{"formula": "IrCuAl4", "sg": "P4/mmm", "xc": "MACE-MPA-0 (machine-learned potential)", "compression modulus [GPa]": 118}
{"formula": "CdAlTlTe4", "sg": "I-4", "xc": "SevenNet-l3i5 (machine-learned potential)", "compression modulus [GPa]": 23}
{"formula": "ordered Si0.5Sn0.5", "sg": "P-6m2, hexagonal", "xc": "GFN1-xTB (tight binding)", "compression modulus [GPa]": 69}
{"formula": "ZrRuC", "sg": "P-62m", "xc": "PET-OMat-S (machine-learned potential)", "compression modulus [GPa]": 229}
{"formula": "GeZrO4", "sg": "Cmmm, orthorhombic", "xc": "LDA", "compression modulus [GPa]": 239, "experimental value": "GeZrO4 (I41/a): bulk modulus = 238 GPa"}
{"formula": "Ga4AlAs2Sb3", "sg": "R3m", "xc": "PET-OMat-S (machine-learned potential)", "compression modulus [GPa]": 49}
{"formula": "Pb3HfTi2O9", "sg": "Pmm2, orthorhombic", "xc": "SevenNet-l3i5 (machine-learned potential)", "compression modulus [GPa]": 65}
{"formula": "InGaAlN3", "sg": "P63mc, hexagonal", "xc": "GGA-PBEsol", "compression modulus [GPa]": 169}
{"formula": "TiPb2TaO6", "sg": "Fm-3m", "xc": "SevenNet-0 (machine-learned potential)", "compression modulus [GPa]": 175}
{"formula": "titanium orthosilicate", "sg": "F222, orthorhombic", "xc": "GGA-PBEsol", "compression modulus [GPa]": 81}
{"formula": "AgCu3O2", "sg": "R-3m", "xc": "PBE+U+D3(BJ)", "compression modulus [GPa]": 82}
{"formula": "ZrSn3Te8", "sg": "R-3m", "xc": "PET-OMat-S (machine-learned potential)", "compression modulus [GPa]": 21}
{"formula": "TiAsCl", "sg": "P3m1, trigonal", "xc": "optB88-vdW", "compression modulus [GPa]": 33}
{"formula": "ordered In0.5Al1.5O3", "sg": "Cm, monoclinic", "xc": "MACE-MPA-0 (machine-learned potential)", "compression modulus [GPa]": 158}
{"formula": "zinc tin trioxide", "sg": "R32, rhombohedral", "xc": "r²SCAN", "compression modulus [GPa]": 179}
{"formula": "YCd4PO4", "sg": "P4/mmm, tetragonal", "xc": "r²SCAN", "compression modulus [GPa]": 100}
{"formula": "Mg3O2S", "sg": "P-3m1, trigonal", "xc": "WC", "compression modulus [GPa]": 116}
{"formula": "Na2Mg3Te4", "sg": "P-43m, cubic", "xc": "AM05", "compression modulus [GPa]": 24}
{"formula": "In2GaBAs4", "sg": "I-4, tetragonal", "xc": "PET-OMAD-S (machine-learned potential)", "compression modulus [GPa]": 69}
{"formula": "Li2AgAu", "sg": "Fm-3m, cubic", "xc": "GGA-PBE", "compression modulus [GPa]": 50}
{"formula": "Li4WO4", "sg": "I4/m, tetragonal", "xc": "MACE-MPA-0 (machine-learned potential)", "remark": "doubtful: it relaxed to a cell whose proportions differ from the given one's by over 8%", "compression modulus [GPa]": 77}
{"formula": "Mg4As2O9", "sg": "P-3c1, trigonal", "xc": "PET-MAD-S 1.6 (machine-learned potential)", "compression modulus [GPa]": 162}
{"formula": "AuCu3-type YSn3", "sg": "Pm-3m, cubic", "xc": "r²SCAN", "compression modulus [GPa]": 63}
{"formula": "Li6SbBi", "sg": "R-3m, rhombohedral", "xc": "PET-OMAD-S+D3(BJ) (machine-learned potential)", "compression modulus [GPa]": 36}